With DFT (LDA), we obtain for LiRh in P-6m2 (-1% biaxial strain in the (0001) plane) a volume per atom of 12.4 Å3/atom. Calculations on TaPtSe4 in C2/m (at 4 GPa) with DFT (LDA) yield a volume per atom of 19.8 Å3/atom. Calculations on Nb4AlN5 (niobium aluminum nitride) in C2/m (biaxial ε_∥ = -2%, (100) plane) with PET-OMat-S (machine-learned potential) yield a volume per atom of 10.3 Å3/atom. Calculations on ordered InSe0.5S0.5 in P-6m2 (biaxial ε_∥ = +0.8%, (0001) plane) with SevenNet-l3i5+D3(BJ) (machine-learned potential) yield a volume per atom of 28.4 Å3/atom.